Computed values

Compound; Space group; Case; Theory; Remark; Result
monoclinic CoP2O7; C2, No. 5; -; GAM; -; max. atomic spin moment m_s 3.096 μB
monoclinic Bi4Sb2Se4Te5; Cm, No. 8; -; SevenNet-0+D3(BJ) (machine-learned potential); without LO-TO splitting; highest phonon wavenumber at q = 0 (without LO–TO splitting) 172 1/cm
Ti3W3Al2C4; P3m1; -; DFT-PBEsol; -; bulk modulus K 214 GPa
tetragonal Ag2CuSnS4; I-4, No. 82; -; DFT-PBEsol; -; DOS near E_F (about ±0.4 eV) 0.525 states/eV per atom
cubic Cr3Ir; Pm-3n, No. 223; Sn-for-Ir substitution (SnIr), dopant: Sn, 25%; MS1; -; DOS near E_F (about ±0.4 eV) 1.104 states/eV per atom
triclinic VP2O7; P1, No. 1; N-for-O substitution (N_{O}) (site 2 of 4), sublattice concentration 1/28; DFT-r2SCAN; -; "total spin magnetic moment of the cell 3 μB; max. atomic spin moment m_s 0.784 μB"
Mo; -; (001) slab, approx. thickness 8 Å, Fe instead of the outermost Mo; DFT-HSE06; -; magnetic moment per atom 0.41 μ_B/atom
Ni2InO4; I41/amd; H substituting for O, 1 in 16; DFT-PBEsol; -; "DOS near E_F (about ±0.4 eV) 0.434 states/eV per atom; spin polarization ratio near the Fermi energy 51.86 %; total spin magnetic moment of the cell 12.86 μB; max. atomic spin moment m_s 1.319 μB"